First-principles data

[PET-OMATPES (a learned potential)] Σ5(310) CSL boundary in Co (configuration 2) decorated with interstitial S in void 2 and interstitial B in void 3: grain boundary segregation energy per defect = -1.92 eV, interfacial energy of the grain boundary = -1.38 J/m^2, excess volume per unit grain boundary area = 1.10 Å
[PET-MAD (a learned potential, unrelaxed)] substitutional Sb on Si site 2 (2 Ti, 2 Ge and 2 Si neighbors) in plane 1 of the amorphous Ti₀.₃₃(Si,Ge)0.67/Si₀.₅Ge₀.₅ interface (sample 4): ΔE_seg (bulk reference) = -0.224 eV
[PET-MAD (a learned potential)] Σ3(111) grain boundary in Cu with O in hole 1 and O for its roomy atom and its tight atom taken out, in a 7-fold cell: grain boundary segregation energy per defect = -0.344 eV, interfacial energy of the grain boundary = 0.0856 J/m^2, excess volume per unit grain boundary area = 0.639 Å
[PET-MAD (a learned potential)] O adsorbed on monolayer Re on Os(0001) under +6% strain: adsorption energy of oxygen at a coverage of 1/4 ML = -4.95 eV, oxygen adsorption energy for the coverage step from 1/4 to 1/2 ML = -4.85 eV, O adsorption energy (θ = 1/2 → 1 ML) = -4.08 eV, surface-normal vibrational wavenumber of O at 1/4 ML = 499 cm^-1
[a tunnelling model on HSE06+SOC] Sn for Si in plane 4 (site 1, with 4 Si as neighbours) at a contact of amorphous Pt0.50Si0.50 on Si, sample 3: log₁₀[ρc/(Ω cm²)] = -8.25
[a tunnelling model on HSE06+SOC] B for Si in plane 4 (site 4, with 4 Si as neighbours) at a contact of amorphous Ti0.50Si0.50 on Si, sample 14: log₁₀[ρc/(Ω cm²)] = -9.14
[PET-MAD (a learned potential)] Σ3(112) boundary in tungsten, modeled in a 2-fold cell, with interstitial F in void 1, interstitial H in void 3 and S substituting for W at the roomy site: grain boundary segregation energy per defect = -1.62 eV, excess volume per unit grain boundary area = 1.15 Å
[PET-MAD (a learned potential)] Ru (101̄4) GB with S at both interstitial site 1 and the large-volume substitutional site: grain boundary segregation energy per defect = -1.09 eV, interfacial energy of the grain boundary = 0.293 J/m^2, excess volume per unit grain boundary area = 0.977 Å
[a tunnelling model on HSE06 (VASP, unrelaxed)] As for Ge in plane 3 (site 1, with 4 Ge as neighbours) at a contact of amorphous Ti0.50Ge0.50 on Ge, sample 2: log₁₀[ρc/(Ω cm²)] = -9.57
[HSE06 (CP2K, on a learned potential's structure)] C hopping along O-Si⁴⁺-O at a Si(001)/SiO2 interface, model A (around 31: Si-O-Si 161° and 148°): energy change ΔE of the diffusion jump = -1.02 eV, energy barrier for the hop = 1.69 eV
[PET-MAD (a learned potential)] oxygen-substituted Σ17(410) boundary in molybdenum (second structure, solute on the tightly packed site): grain boundary segregation energy per defect = -3.61 eV, interfacial energy of the grain boundary = 0.662 J/m^2, excess volume per unit grain boundary area = 0.313 Å
[PET-MAD (a learned potential)] a Σ3(111) grain boundary in Cu with C for its tight atom: grain boundary segregation energy per defect = 0.879 eV, interfacial energy of the grain boundary = 2.57 J/m^2, excess volume per unit grain boundary area = 0.973 Å
[PET-MAD (a learned potential)] oxygen on a monolayer of Re on Re on W(110) at -2% strain: adsorption energy of oxygen at a coverage of 1/4 ML = -4.63 eV, oxygen adsorption energy for the coverage step from 1/4 to 1/2 ML = -4.40 eV, O adsorption energy (θ = 1/2 → 1 ML) = -3.68 eV, surface-normal vibrational wavenumber of O at 1/4 ML = 527 cm^-1
[r²SCAN] a (20-21) grain boundary in Ru with O in hole 1 and H in hole 3 and Cl for its roomy atom: grain boundary segregation energy per defect = -1.37 eV, excess volume per unit grain boundary area = 1.18 Å, specific grain boundary resistance = 1.099 fΩ m²
[PET-MAD (a learned potential)] chemisorbed oxygen on Ag/Al(111) capped with one monolayer of Al: adsorption energy of oxygen at a coverage of 1/4 ML = -5.33 eV, oxygen adsorption energy for the coverage step from 1/4 to 1/2 ML = -5.78 eV, O adsorption energy (θ = 1/2 → 1 ML) = -6.41 eV, surface-normal vibrational wavenumber of O at 1/4 ML = 404 cm^-1
[r²SCAN] Σ19 grain boundary on the (331) plane of rhodium with nitrogen in interstitial hole 1: grain boundary segregation energy per defect = -1.02 eV, interfacial energy of the grain boundary = 0.225 J/m^2, excess volume per unit grain boundary area = 0.625 Å, specific grain boundary resistance = 0.632 fΩ m²
[HSE06 (our DFT code)] oxygen on a monolayer of Ni on Cu(111) at -2% strain: adsorption energy of oxygen at a coverage of 1/4 ML = -2.20 eV, work-function change Δφ at 1/4 monolayer = 0.83 eV
[LDA (CP2K, unrelaxed, minimal basis)] (101̄4) grain boundary in Ru (structure 2) with a vacancy at the tight site: specific grain boundary resistance = 0.5302 fΩ m²
[PET-MAD (a learned potential)] O-covered Ag(111) under a strain of -4%: adsorption energy of oxygen at a coverage of 1/4 ML = -1.19 eV, oxygen adsorption energy for the coverage step from 1/4 to 1/2 ML = 0.123 eV, O adsorption energy (θ = 1/2 → 1 ML) = 1.36 eV, surface-normal vibrational wavenumber of O at 1/4 ML = 413 cm^-1
[r²SCAN] S-segregated Σ5(210) GB of Cu (2-fold cell, interstitial position 1): grain boundary segregation energy per defect = -1.01 eV, excess volume per unit grain boundary area = 0.810 Å, specific grain boundary resistance = 0.649 fΩ m²
[r²SCAN (CP2K, on a learned potential's structure)] Si hopping along O-Si⁴⁺-NH(for O) at a Si(001)/SiO2 interface, model A (around 19: Si-O-Si 144° and 155°): defect formation energy E_form, taking the atom in crystalline silicon as the reference = 2.68 eV, energy change ΔE of the diffusion jump = 0.729 eV
[PET-MAD (a learned potential)] O-covered Au(111) under a strain of -2%: adsorption energy of oxygen at a coverage of 1/4 ML = -0.535 eV, oxygen adsorption energy for the coverage step from 1/4 to 1/2 ML = -0.105 eV, O adsorption energy (θ = 1/2 → 1 ML) = 1.66 eV, surface-normal vibrational wavenumber of O at 1/4 ML = 387 cm^-1
[PET-MAD (a learned potential)] Si hopping along C(for Si²⁺)-O-Ge(for Si³⁺) at a Si(111)/SiO2 interface, model A (across 12: Si-O-Si 135°): defect formation energy E_form, taking the atom in crystalline silicon as the reference = 0.848 eV, energy barrier for the hop = 2.44 eV
[r²SCAN] Σ5(310) GB in W with interstitial B at site 1: grain boundary segregation energy per defect = -4.60 eV, interfacial energy of the grain boundary = -2.24 J/m^2, excess volume per unit grain boundary area = 0.452 Å, specific grain boundary resistance = 2.209 fΩ m²
[HSE06 (Psi4)] insertion Al(SH) + H₃Si–SnH₃ → H₃Si–Al(SH)–SnH₃: insertion activation energy ΔE‡ = 50.19 kJ/mol, reaction energy ΔE = -112.77 kJ/mol, singlet-triplet energy gap ΔEST of the attacker = 209.19 kJ/mol
[HSE06 (VASP)] O₂ on (110)-oriented niobium with an oxygen adlayer of 3/4 monolayer: energy barrier for O₂ dissociation = 0.031 eV, O₂ dissociative adsorption energy E_ads = -7.14 eV, WF before O₂ adsorption = 5.45 eV
[r²SCAN (VASP, relaxed, spin orbit: False, test path: True)] Ga atom jumping along Si(0)–Si(III)–O in Si(110)/SiO₂ interface model A (entry 34, Si–Si = 2.42 Å, Si–O–Si = 143°) at strain ε = -1.2%: energy change ΔE of the diffusion jump = 0.265 eV, energy barrier for the hop = 1.55 eV
[the mean of r²SCAN and BEEF-vdW] surface oxygen on a monolayer Rh film on Ir(111) after 50 × 10⁻⁶ Torr·s of O₂ at 450 K: adsorption energy of the last-adsorbed oxygen atoms = -1.51 eV, mean ΔE_ads per adsorbed O atom = -1.74 eV
[HSE06+SOC] sulfur impurity occupying germanium site 8 in plane 5, surrounded by 1 Ge and 3 Si, at an amorphous Ti₀.₅₀(Si,Ge)0.50 contact on Si₀.₅Ge₀.₅ (wide sample 3): ΔE_seg (bulk reference) = -0.702 eV, change in electron Schottky barrier height = -0.655 eV
[r²SCAN (VASP, relaxed)] Sb-for-Si substitution in layer 2 of a-Ti₀.₅₀Si₀.₅₀/Si interface sample 11 (site 1, NN: 1 Ti + 4 Si): ΔE_seg (bulk reference) = -0.59 eV, change in electron Schottky barrier height = -0.115 eV, volume increase due to the dopant = 9.00 Å³
[PET-MAD (a learned potential)] O–Si⁴⁺–S_O jump of N around site 1 (∠Si–O–Si = 117° and 117°) in model A of the Si(111)/SiO₂ interface: energy change ΔE of the diffusion jump = -2.20 eV, energy barrier for the hop = 0.938 eV
[PET-MAD (a learned potential)] atomic oxygen on the Ti(0001) surface following a 10 L O₂ exposure at 450 K: adsorption energy of the last-adsorbed oxygen atoms = -6.80 eV, mean ΔE_ads per adsorbed O atom = -7.14 eV